DFT results

Q: What does r²SCAN+rVV10 give for Hf0.68Ba0.19Al0.13O1.042N0.468 glass (remark: a learned potential made the glass)?
A: The average Born effective charge of Al is 2.76 e, the average Born effective charge of Ba is 2.86 e, the average Born effective charge of Hf is 4.48 e, the average Born effective charge of N is -2.97 e and the average Born effective charge of O is -2.44 e.